Calculated properties

We ran r²SCAN on Sc$_{4}$In$_{2}$GaN$_{7}$ (I4mm, no. 107) (+2.4% [001] uniaxial strain, lateral dimensions fixed) and found that its elastic strain energy is 6.145 meV per atom and its σ (uniaxial, tension positive) is 7.064 GPa. When beta-tungsten oxide (W$_{10}$O$_{29}$) (under +1.2% shear between [001] and [010]) is calculated with HSE06 (remark: doubtful: the cells may differ in a second way, such as a distortion that only some of them made, so their differences needn't come from the stated change), the elastic strain energy is -0.350 meV per atom. When face-centered cubic Ag (biaxially strained by +0.75% in the (111) plane) is calculated with PBEsol+D3(BJ) (remark: doubtful: the k-mesh, or the interpolation on it, may be too coarse), the elastic strain energy is 1.222 meV per atom and the direction-averaged in-plane stress σ$_{ip}$ (positive for tension) is 1.809 GPa. When PdNi$_{3}$GeSi$_{3}$ (R3, no. 146) (+1% uniaxial deformation along [11$\bar{2}$0]) is calculated with SevenNet-0 (machine-learned potential), the elastic strain energy is 0.228 meV per atom and the σ (uniaxial, tension positive) is 0.576 GPa. When UMn$_{2}$Ge$_{2}$ (I4/mmm, no. 139) (biaxially strained by +1.2% in the (001) plane) is calculated with HISS (remark: doubtful), the elastic strain energy is 2.033 meV per atom and the direction-averaged in-plane stress σ$_{ip}$ (positive for tension) is 1.472 GPa. We ran PET-OMat-S (machine-learned potential) on Ti3Sb (Pm-3n) (-2.4% biaxial strain in the (001) plane, other dimensions held) and found that its elastic strain energy is 16.41 meV per atom and its direction-averaged in-plane stress σ$_{ip}$ (positive for tension) is -6.550 GPa. We ran rigid-ion Morse (force field) on Sr$_{2}$SnO$_{4}$ (P4$_{2}$/ncm, no. 138) (-0.5% uniaxial deformation along [001]) (remark: doubtful) and found that its elastic strain energy is 0.189 meV per atom and its σ (uniaxial, tension positive) is -0.780 GPa. We ran LDA on ZnSnSb2 (I-42d) (-3% biaxial strain in the (110) plane) and found that its elastic strain energy is 17.96 meV per atom and its direction-averaged in-plane stress σ$_{ip}$ (positive for tension) is -3.238 GPa. We ran MACE-MPA-0 (machine-learned potential) on SiC (P3m1, no. 156) (under +0.75% shear between [11$\bar{2}$0] and [0001]) and found that its elastic strain energy is 0.250 meV per atom and its tangential stress is 1.016 GPa. When In5GaP4Sb2 (Cm) (-0.8% biaxial strain in the (001) plane) is calculated with r²SCAN, the elastic strain energy is 1.187 meV per atom and the direction-averaged in-plane stress σ$_{ip}$ (positive for tension) is -0.850 GPa. We ran PET-OMat-S (machine-learned potential) on TaRu (P4/mmm) (+1.5% uniaxial strain along [001], other dimensions held) and found that its elastic strain energy is 3.814 meV per atom and its σ (uniaxial, tension positive) is 5.055 GPa. We ran r²SCAN on LaNiO3 (Imma) (-4.5% biaxial strain in the (001) plane) (remark: doubtful) and found that its elastic strain energy is 49.90 meV per atom. When Zr$_{4}$N$_{3}$ (R3m, no. 160) (biaxially strained by +0.8% in the (0001) plane) is calculated with r²SCAN, the elastic strain energy is 2.096 meV per atom and the direction-averaged in-plane stress σ$_{ip}$ (positive for tension) is 3.110 GPa. When rock-salt NbC (Fm$\bar{3}$m, no. 225) (biaxially strained by +0.8% in the (110) plane) is calculated with MEAM (force field), the elastic strain energy is 2.841 meV per atom and the direction-averaged in-plane stress σ$_{ip}$ (positive for tension) is 4.753 GPa. We ran r²SCAN on CdMgZn$_{3}$O$_{5}$ (P1, no. 1) (+2.4% uniaxial deformation along [010]) and found that its elastic strain energy is 2.320 meV per atom and its σ (uniaxial, tension positive) is 2.515 GPa. We ran r2SCAN+D3(BJ) on TiMo2S6 (Cm) (-2% biaxial strain in the (100) plane) and found that its elastic strain energy is 6.877 meV per atom and its direction-averaged in-plane stress σ$_{ip}$ (positive for tension) is -3.046 GPa. We ran PBEsol on spinel ZnGa$_{2}$O$_{4}$ (-0.8% uniaxial deformation along [001]) and found that its elastic strain energy is 0.344 meV per atom and its σ (uniaxial, tension positive) is -1.127 GPa. When Nb$_{5}$W$_{4}$Co (P4/mmm, no. 123) (biaxially strained by -3% in the (100) plane) is calculated with SevenNet-0 (machine-learned potential) (remark: not the ground state), the elastic strain energy is 16.69 meV per atom and the direction-averaged in-plane stress σ$_{ip}$ (positive for tension) is -4.991 GPa. We ran rev-vdW-DF2 on SnS$_{2}$ (P2$_{1}$/c, no. 14) (biaxially strained by -2% in the (100) plane) and found that its elastic strain energy is 2.981 meV per atom and its direction-averaged in-plane stress σ$_{ip}$ (positive for tension) is -0.798 GPa. We ran PET-OMat-S (machine-learned potential) on Ru4NiCu3Al8 (Amm2) (+1% biaxial strain in the (010) plane) and found that its elastic strain energy is 1.945 meV per atom and its direction-averaged in-plane stress σ$_{ip}$ (positive for tension) is 2.325 GPa. When Ag$_{5}$Cu$_{3}$ (Amm2, no. 38) (+1.6% uniaxial deformation along [010]) is calculated with PBEsol (remark: doubtful), the elastic strain energy is 1.047 meV per atom. We ran PBEsol on D024 TiPt3 (P63/mmc) (-2% biaxial strain in the (0001) plane) and found that its elastic strain energy is 20.11 meV per atom and its direction-averaged in-plane stress σ$_{ip}$ (positive for tension) is -10.89 GPa. We ran PBEsol on KSrCO$_{3}$F (P$\bar{6}$m2, no. 187) (biaxially strained by -1% in the (0001) plane) and found that its elastic strain energy is 1.597 meV per atom and its direction-averaged in-plane stress σ$_{ip}$ (positive for tension) is -1.293 GPa. When ZrMn$_{2}$Zn$_{3}$ (P4/mmm, no. 123) (biaxially strained by -3% in the (001) plane) is calculated with PET-OMat-S (machine-learned potential), the elastic strain energy is 3.502 meV per atom and the direction-averaged in-plane stress σ$_{ip}$ (positive for tension) is -1.097 GPa.